Calculated properties

* InGaZnO4 (amorphous, low density, 5.53 g/cm³), O atom (bonded to 1 In, 1 Ga and 1 Zn; 3.84 Å from the defect) at interstitial H (charge +1; as a hydroxyl; nearest metals Zn at 2.4 Å, Ga at 2.7 Å, Zn at 2.8 Å, Ga at 2.8 Å and Zn at 2.9 Å): HSE06 on r2SCAN geometries (remark: such values missed their lab check; a learned potential made the glass) quadrupole coupling C_Q of ¹⁷O 5.87 MHz
* cubic diamond (C), C–As defect pair (C_{i}–As_{C}), charge 0, spin 1/2, about Cs symmetry, nucleus: C with 3 C at 1.33 to 1.40 Å, part of the defect and with the most spin: r2SCAN on HSE06 geometries (remark: its atoms moved far from the named sites; in a test radical the isotropic part was over 25% off the all-electron value) isotropic ¹³C hyperfine coupling a 128 MHz, axial ¹³C hyperfine coupling b (A∥ = a + 2b) 81.4 MHz
* H_i near the interfaces of Hf0.5Zr0.5O2 with a SiO2 interlayer on Si(001), SiO2 on the top face of Si(001), in the amorphous SiO2 1.3 Å from interface 1, 1-fold Si-coordinated at charge +1, 1-fold at charge -1: HSE06 (remark: one site in one model; its rebonding leaves an atom further out short of a bond; not converged with the cell's size; its depth differs with its charge; this method missed its lab check) transition level above valence band of Si (0/-1) 0.58 eV, transition level below conduction band of Si (0/-1) 0.55 eV, transition level above valence band of amorphous SiO2 (0/-1) 4.45 eV, transition level below conduction band of amorphous SiO2 (0/-1) 3.03 eV, transition level above valence band of amorphous Hf0.5Zr0.5O2 (0/-1) 3.68 eV, transition level below conduction band of amorphous Hf0.5Zr0.5O2 (0/-1) 1.62 eV
* amorphous InGaZnO_x (In/Ga/Zn molar ratio 5/1/6), O atom (neighbours Zn at 2.03 Å (which has 4 O), In at 2.10 Å (5 O), In at 2.11 Å (6 O), In at 2.17 Å (6 O); 3.94 Å from the defect) at an O vacancy with one H 2.7 Å away (charge -1; as H on metal; the missing O was bonded to 1 In and 3 Zn; the metals nearest to the vacant site are Zn at 1.6 Å, Zn at 1.8 Å, In at 2.0 Å, Zn at 2.2 Å and Zn at 3.1 Å): r2SCAN (remark: such values missed their lab check; a learned potential made the glass; it may ionize in a larger cell; metals trap two of the electrons, and in HSE06 such forms are almost never as stable as charge +1) quadrupole coupling C_Q of ¹⁷O 3.66 MHz, field-gradient asymmetry η 0.51
* MgO, Ga–B defect pair (Ga_{Mg}–B_{Mg}), charge +2, Cs symmetry, local vibrational mode: the 2nd highest of 4: PBEsol at r2SCAN's lattice (remark: its lab check passed, but had no case like this) harmonic wavenumber 1133 cm-1
* α-Al2O3 (space group R-3c, rhombohedral), Pd dopant on an Al site (Pd_{Al}), charge -2, spin 1/2, about C1 symmetry, nucleus: O with 3 Al at 1.80 to 1.92 Å and 1 Pd at 2.30 Å, 2.3 Å from the atom with the most spin: PBEsol on HSE06 geometries (remark: the sign means little, as η is near 1) quadrupole coupling eQVzz/h of ¹⁷O 1.83 MHz
* hydroxylated (101) surface of α-cristobalite SiO2, 4.9 OH nm⁻², all single silanols, reaction Hf-O-H* + ZrCl4 → Hf-O-ZrCl3* + HCl (next cycle's ligand exchange; following O-H* + HfCl4 → O-HfCl3* + HCl and then O-HfCl3* + H2O → O-HfCl2(OH)* + HCl and then O-HfCl2(OH)* + H2O → O-HfCl(OH)2* + HCl and then O-HfCl(OH)2* + H2O → O-Hf(OH)3* + HCl; the grafted Hf is bonded to one O and one OH of the surface), lateral cell area of 1.63 nm²: rev-vdW-DF2//r2SCAN+rVV10 (remark: not checked against measurements) adsorption energy before reaction (negative if bound) -1.63 eV
* amorphous InGaZnO_x (In/Ga/Zn molar ratio 1/4/1), nearest metal to an H on metal at an O vacancy holding two H (charge +2): r2SCAN ΔSCF (remark: not checked against measurements; a learned potential made the glass; some sites include a lasting rearrangement of the glass) scatter (1σ) of the core-level Ga 2p binding-energy shift (over 7 sites where that is Ga) 0.27 eV
* hydroxylated (-111) face of monoclinic-phase ZrO2 bearing 4.5 bridging OH groups per square nanometer, O atom (bonded to C, and to Zr of the surface) of intact adsorbed butanal, surface coverage 0.75 nm⁻²: r2SCAN ΔSCF on r2SCAN+rVV10 geometries (remark: not checked against measurements; a bond of the surface opens) core-level O 1s binding-energy shift (relative to O bonded to C in gaseous butanal) -2.80 eV, initial-state part of the O 1s shift (relative to O bonded to C in gaseous butanal) -0.76 eV, final-state (screening) part of the O 1s shift (relative to O bonded to C in gaseous butanal) -2.04 eV
* heavily magnesium-doped SiGe (F-43m, 1.5×10²¹ dopant atoms/cm³ on 6.25% of the silicon sites), ordered alloy supercell, periodic charge-neutral doping, pristine r2SCAN lattice constants, SOC not included: r2SCAN (remark: not checked against measurements) shift on doping of the lowest level into which the valence band edge splits -0.741 eV, spectral weight of the lowest level into which the valence band edge splits 21 %, shift on doping of the second-lowest level into which the valence band edge splits 0.407 eV, spectral weight of the second-lowest level into which the valence band edge splits 75 %
* bulk W (space group Im-3m), etch reaction W(s) + 2 CO(g) → W(CO)2(g): rev-vdW-DF2//r2SCAN+rVV10 (remark: not checked against measurements) overall reaction energy per atom removed 4.38 eV
* Al3Hf (space group I4/mmm, tetragonal), unsupported (112) film with a thickness of 0.47 nm, made, D0₂₂ structure, 2 atomic layers, 300 K, current along [1-10]: PBEsol on rescaled r2SCAN geometries (remark: not checked against measurements) ballistic conductance per width 2.26 G₀/nm, ballistic conductance per cross-sectional area 0.374 ×10¹⁵ S/m², ratio to the bulk's ballistic conductance per area 0.808, ratio to the bulk's conductivity (at the same constant relaxation time) 0.563
* a-InGaO (In:Ga = 3:1), O atom (bonded to 2 In and 1 Ga; 2.36 Å from the defect) at an O vacancy (charge +2; the missing O was bonded to 3 In and 1 Ga; nearest metals In at 2.1 Å, Ga at 2.4 Å, In at 2.5 Å, In at 2.7 Å and Ga at 3.3 Å): LAK on r2SCAN geometries (remark: such values missed their lab check; a learned potential made the glass) quadrupole coupling C_Q of ¹⁷O 4.64 MHz
* Ga2O3 in the amorphous state, O atom (bonded to 3 Ga; 3.43 Å from the defect) (the lower in coupling of 2 such) at interstitial H (charge -1; as H on metal; nearest metals Ga at 1.7 Å, Ga at 1.8 Å, Ga at 2.6 Å, Ga at 2.9 Å and Ga at 3.2 Å): r2SCAN (remark: such values missed their lab check; a learned potential made the glass; usually not the lowest form at this charge) quadrupole coupling C_Q of ¹⁷O 4.04 MHz, field-gradient asymmetry η 0.31
* amorphous In-Ga-Zn oxide (In:Ga:Zn = 2:1:3), O atom (neighbours Zn at 1.95 Å (which has 4 O), Zn at 1.96 Å (4 O), Ga at 1.98 Å (5 O), Zn at 2.09 Å (5 O)), defect-free, quenched sample 7, 1 eV broadening, energy scale calibrated to ZnO's measured peak: r2SCAN with half a core hole (remark: such values missed their lab check; a learned potential made the glass) onset of the O K-edge absorption (where the cross-section reaches 0.25 Mb) 531.72 eV, centroid of the O K-edge absorption (over 528 to 548 eV) 539.08 eV, peak energy of the O K-edge absorption (1st of 6 peaks) 533.5 eV, peak energy of the O K-edge absorption (2nd of 6 peaks) 536.3 eV, peak energy of the O K-edge absorption (3rd of 6 peaks) 538.3 eV, peak energy of the O K-edge absorption (4th of 6 peaks) 540.2 eV
* AlI3* decomposition to AlI2* + I* over Al/Ni-terminated NiAl(110) with 22.4 atoms/nm² of predeposited nickel, lateral cell area: 0.94 nm²: RPBE//rev-vdW-DF2 (remark: no saddle was found on the path; a reactant or product has no intact minimum) energy of the proposed path's top relative to the gas-phase reactant -2.32 eV
* GeS2 in the amorphous state, reaction Ge-S + H2 → Ge-H + H-S of one molecule with one Ge-S bond, local geometry of one site selected for a low transition state: Ge–S 2.25 Å, Ge–S–Ge 104°, 4 S nearest neighbours at the attacked Ge, 2 Ge at the leaving S: PBE0-D3(BJ) on r2SCAN+rVV10 geometries (remark: a learned potential made the glass) calculated gap of the cell at Γ (before the molecule comes) 2.79 eV, calculated gap of the cell at Γ (in the product) 2.89 eV
* monoclinic HfO2, Nb–N defect pair (Nb_{Hf}–N_{O}), charge +1, spin 1/2, on the O site with 3 Hf at a mean 2.08 Å, about C1 symmetry, nucleus: Hf with 6 O at 2.04 to 2.24 Å and 1 N at 2.17 Å, 2.17 Å from the atom with the most spin: DD-PBE0 on HSE06 geometries (remark: hardly checked against measurements for such a metal; this charge is never the stable one; the isotropic part lacks core polarization) isotropic ¹⁷⁷Hf hyperfine coupling a -17.6 MHz, axial ¹⁷⁷Hf hyperfine coupling b (A∥ = a + 2b) 1.11 MHz
* antiparallel (AP) bilayer with MgBr2 above SnSe2 in the sliding transition from initial AbC AcB to final AbC BaC stacking, sites labeled bottom to top, uppercase for anions and lowercase for cations, strained to the same lattice parameter: LDA (remark: not checked against measurements) peak interlayer shear stress (out of AbC AcB stacking) 244 MPa
* GaP, vacancy–Si defect pair (V_{Ga}–Si_{Ga}), charge 0, Cs symmetry, local vibrational mode: the 3rd highest of 4: r2SCAN (remark: the ground state's spin is unsure) share of the mode's kinetic energy (on the defect's Si) 0.52, share of the mode's kinetic energy (on a P 2.30 Å from the defect's Si, the highest in share of 3 such) 0.21, share of the mode's kinetic energy (on a P 2.30 Å from the defect's Si, the 2nd highest in share of 3 such) 0.11, share of the mode's kinetic energy (on a P 2.30 Å from the defect's Si, the 3rd highest in share of 3 such) 0.10, angle of the motion from a ⟨100⟩ direction (for the defect's Si) 20 degrees
* HfZrO4 (space group Pc, monoclinic), W–Ga defect pair (W_{Hf}–Ga_{Hf}), polar orthorhombic phase, Hf and Zr in alternate (001) planes, charge 0, spin 1/2, about C1 symmetry, nucleus: Zr with 7 O at 2.02 to 2.32 Å, 3.46 Å from the atom with the most spin: HSE06 (remark: hardly checked against measurements for such a metal; the isotropic part is numerically unsure by about 3 MHz; the isotropic part lacks core polarization) principal ⁹¹Zr hyperfine value (smallest in size) -9.56 MHz, principal ⁹¹Zr hyperfine value (middle in size) -10.5 MHz, principal ⁹¹Zr hyperfine value (largest in size) -11.4 MHz
* amorphous In-Ga-Zn oxide (In:Ga:Zn = 2:1:2), O atom (bonded to 3 In; 3.30 Å from the defect) at interstitial H (charge -1; as H on metal; nearest metals Ga at 1.6 Å, Ga at 1.9 Å, Zn at 3.1 Å, In at 3.1 Å and Ga at 3.4 Å): LAK on r2SCAN geometries (remark: such values missed their lab check; a learned potential made the glass; usually not the lowest form at this charge; includes a lasting rearrangement of the glass) quadrupole coupling C_Q of ¹⁷O 3.57 MHz
* amorphous InGaZnO_x (In/Ga/Zn molar ratio 1/3/6), O atom (bonded to 2 Ga and 1 Zn; 2.81 Å from the defect) at an O vacancy holding two H (charge 0; as two H on metals; the missing O was bonded to 2 Ga and 1 Zn; nearest metals Ga at 1.8 Å, Ga at 1.9 Å, Zn at 2.5 Å, Ga at 2.6 Å and Zn at 3.2 Å): HSE06 on r2SCAN geometries (remark: such values missed their lab check; a learned potential made the glass) quadrupole coupling C_Q of ¹⁷O 5.21 MHz
* a-InGaO (In:Ga = 2:1), O atom (of a hydroxyl; neighbours In at 2.20 Å (which has 6 O), In at 2.20 Å (7 O), In at 2.48 Å (6 O); H at 0.989 Å; 0.99 Å from the defect) at interstitial H (charge +1; as a hydroxyl; nearest metals In at 2.5 Å, In at 2.6 Å, Ga at 2.6 Å, In at 3.0 Å and In at 3.3 Å), 1 eV line broadening, absolute energy scale set by the measured peak of ZnO: r2SCAN with a full core hole (remark: not checked against measurements; a learned potential made the glass) peak cross-section of the O K-edge absorption (1st of 3 peaks) 0.95 Mb, peak cross-section of the O K-edge absorption (2nd of 3 peaks) 0.99 Mb, peak cross-section of the O K-edge absorption (3rd of 3 peaks) 1.20 Mb